Simulation summary

crystal & symmetry & theory & σ$_{abs}$/V for a small spherical nanoparticle in water at λ = 400–700 nm [μm²/μm³] & σ$_{abs}$/V for a small spherical nanoparticle in water at λ = 700–1350 nm [μm²/μm³] \\
\hline
orthorhombic Pr$_{4}$C$_{2}$Cl$_{5}$ & Immm & DFT-r2SCAN & 11 & 6.0 \\
tetragonal YMg$_{3}$Au$_{4}$ & P4/mmm & DFT-r2SCAN & 26 & 2.4 \\
Ni2AuSi4 & R-3m & DFT-r2SCAN & 11 & 6.2 \\
orthorhombic KGa & Pnma & DFT-r2SCAN & 17 & 7.6 \\
BaMgInGe2 & I-4m2 & DFT-r2SCAN & 10 & 5.5 \\
tetragonal Pd$_{12}$InSb$_{3}$ & P4/mmm & DFT-r2SCAN & 14 & 3.1 \\
MnRhCuZn & I-4m2 & DFT-r2SCAN & 12 & 3.1 \\
monoclinic HfTiNb$_{2}$C$_{4}$ & P2/m & DFT-r2SCAN & 11 & 12 \\
LiSr2PtN2 & Pmmm & DFT-r2SCAN & 20 & 2.7 \\
tetragonal Sc$_{2}$HfInC & P4/mmm & DFT-r2SCAN & 8.5 & 2.1 \\
cubic SrPdP & P2$_{1}$3 & DFT-r2SCAN & 17 & 10 \\
cubic ScFe$_{4}$P$_{12}$ & Im$\bar{3}$ & DFT-r2SCAN & 6.3 & 2.2 \\
orthorhombic La$_{2}$Co & Pnma & DFT-r2SCAN & 12 & 4.6 \\
tetragonal Sr$_{2}$Ag$_{3}$Sn$_{4}$Ge & P$\bar{4}$m2 & DFT-r2SCAN & 17 & 6.0 \\
rhombohedral Dy$_{2}$Cu$_{12}$Ga$_{5}$ & R$\bar{3}$m & DFT-r2SCAN & 21 & 3.3 \\
TiIrGa2 & Cmcm & DFT-r2SCAN & 13 & 4.5 \\